| formula | case | theory | remark | activation energy from the adsorbed state [eV] | saddle-point energy relative to the reactant asymptote [eV] | reverse activation energy relative to the adsorbed products [eV] | overall activation energy (maximum energy increase from any state to any later state, including desorption) [eV] |
|---|---|---|---|---|---|---|---|
| hydroxylated α-cristobalite SiO2(101) (single silanols, 4.9 OH/nm²) | reaction O-Sn(NMe2)(OH)2* + H2O → O-Sn(OH)3* + HNMe2 (co-reactant's ligand exchange; following O-H* + Sn(NMe2)4 → O-Sn(NMe2)3* + HNMe2 and then O-Sn(NMe2)3* + H2O → O-Sn(NMe2)2(OH)* + HNMe2 and then O-Sn(NMe2)2(OH)* + H2O → O-Sn(NMe2)(OH)2* + HNMe2; the grafted Sn is bonded to one O of the surface), slab area 1.63 nm² per cell | HSE06-D3(BJ)//r²SCAN+rVV10 | r2SCAN+rVV10 missed its lab check on barriers | 0.26 | -0.35 | 0.88 | 1.21 |